1. NdCoGe [P4/nmm]: DFT (r2SCAN) (remark: 4f moments left out) log moment slope with log volume 1.03, hydrostatic bulk modulus 76.0 GPa
2. K3AlO3 (potassium aluminum oxide) [C2/m]: hybrid DFT (HSE06) theoretical band gap 4.6 eV
3. Ti-Pd compound Ti3Pd4 [R-3]: DFT (r2SCAN) resistivity times mean free path along worst axis 23.0 ×10⁻¹⁶ Ω m²
4. BaS3O9 [P21]: r²SCAN shifted to the HSE06 gap refractive index at 589 nm (nearly perpendicular to the ab plane) 1.58, refractive index at 589 nm (at 9° from a) 1.62, refractive index at 589 nm (along b) 1.65
5. SrCo2Ga [P63/mmc]: DFT (r2SCAN) volume 20 Å³ per atom
6. Ba6Sn2Ge (barium tin germanide) [P-62m]: DFT (r2SCAN) reflectance (450 nm) 44 %, reflectance (550 nm) 43 %, reflectance (633 nm) 45 %, reflectance (650 nm) 47 %
7. Ca3AuSi2 [P21/c]: DFT (r2SCAN) volume 25 Å³ per atom
8. LaAuSnTe3 [P21/m]: hybrid DFT (HSE06) theoretical least direct gap 1.21 eV, theoretical band gap with spin-orbit coupling 0.81 eV, theoretical least direct gap with spin-orbit coupling 1.15 eV
9. Rh-Al compound Rh3Al5 [Cmmm]: DFT (r2SCAN) resistivity times mean free path along worst axis 18.4 ×10⁻¹⁶ Ω m²
10. Rb3Cu2InF9 (rubidium copper indium fluoride) [C2/m]: r²SCAN+U nearest neighbours (Cu–F) 1.98 Å, nearest neighbours (In–F) 2.08 Å, nearest neighbours (Rb–F) 2.86 Å
11. Sr-Pt-Cu compound Sr2Pt5Cu5 [Pmmm]: DFT (r2SCAN) mean Bader charge (Sr) 1.45 e, mean Bader charge (Pt) -0.70 e, mean Bader charge (Cu) 0.12 e
12. Ca-La-Rh compound CaLa2Rh [P63/mmc]: DFT (r2SCAN) formation energy -0.4 eV per atom